We ran HSE06-D3(BJ)//r2SCAN+rVV10 on the etch step (*Ge)SiBr3 + H(g) → *Ge• + SiHBr3(g) (H• breaking the last Si-Ge back bond, from the Si side) on Ge(111) with a full layer of H, one on each top Ge atom (1.25 nm² cell) (remark: not checked against measurements) and found that its reaction energy at infinite separation of both reactants and products is -0.56 eV, its energy of reaction from the isolated reactants to the adsorbed products, without desorption is -1.15 eV and its ΔE_des of the gaseous product is 0.60 eV.
When Si-site Hf next to Si-site Ge in beta-silicon nitride (space group P63/m) (net spin 1 μB at charge -1 and 0 μB at charge -2, in a metastable form at charge -2) is calculated with r2SCAN (remark: one charge is never the lowest (negative U); such values missed their lab check), the full width at half maximum of the emission band at 0 K for hole capture at charge -2 is 0.74 eV.